Computed values

When RbNaFeO3 in Cmcm is calculated with r2SCAN+U, the formation enthalpy is -1.59 eV atom⁻¹. We ran DFT (r2SCAN) on Fe1 Pt2 Ti1 in P4/mmm, tetragonal and found that its formation enthalpy is -0.76 eV atom⁻¹. We ran DFT (r2SCAN) on C1 N1 Ta1 W1 in Pmm2, orthorhombic and found that its formation enthalpy is -0.72 eV atom⁻¹. When F6 Li1 Rb2 Sc1 in Fm-3m, cubic is calculated with DFT-PBE, the formation enthalpy is -3.32 eV atom⁻¹.